Relaxed structures from a DFT study of a free-standing (011) film of 8 cation layers cut from polar orthorhombic (Pca21) ZrO2; polar axis c, at +3% biaxial strain, with 1 × (OH⁻ added on the positive face and H⁺ added on the negative face) per 40 Å² cell

They can include metastable forms, forms that only their symmetry keeps from distorting, and reference structures, such as a clean host or a free molecule. Many lattices were held, and may come from another functional. Learned potentials proposed many of the starting structures, and made any amorphous part.

A film (2 H, 33 O and 16 Zr atoms), relaxed in r2SCAN+rVV10:
51
Lattice="5.4313 0 0 0 7.3902 0 0 0 29.6" pbc="T T F"
H 0.481 6.356 7.024
O 0.113 7.024 7.6
O 4.239 1.759 9.368
O 1.395 1.88 9.45
Zr 0.195 0.164 9.468
O 3.744 4.546 9.825
O 0.937 5.368 9.825
Zr 0.057 3.476 9.92
Zr 2.907 1.686 10.938
O 4.157 7.151 10.966
Zr 2.587 5.472 11.1
O 1.461 0.075 11.242
O 4.633 2.821 11.642
O 1.75 3.447 11.562
O 3.985 5.277 12.803
Zr 5.253 7.226 12.834
O 3.413 1.006 13.078
O 1.266 5.575 13.07
Zr 0.226 3.695 13.158
O 0.713 1.519 13.631
Zr 2.906 5.347 14.615
Zr 2.532 1.689 14.719
O 4.26 3.459 14.65
O 1.59 3.647 14.808
O 4.688 6.624 14.833
O 2.015 7.061 15.378
O 3.905 1.591 16.36
Zr 5.243 3.448 16.518
Zr 0.165 7.302 16.487
O 1.175 1.793 16.603
O 3.446 4.746 16.625
O 0.685 5.231 17.033
Zr 2.815 1.637 18.135
O 4.202 7.093 18.073
Zr 2.442 5.373 18.212
O 1.463 7.316 18.386
O 4.624 2.913 18.455
O 1.926 3.358 18.798
O 3.828 5.277 19.846
Zr 5.223 7.096 19.864
O 3.44 1.014 20.088
O 1.121 5.428 20.108
Zr 5.415 3.555 20.267
O 0.651 1.495 20.553
Zr 2.386 1.648 21.604
O 3.915 3.315 21.634
Zr 2.692 5.231 21.551
O 1.44 3.591 21.897
O 4.671 6.361 21.853
O 2.122 7.123 22.289
H 5.259 6.603 22.576
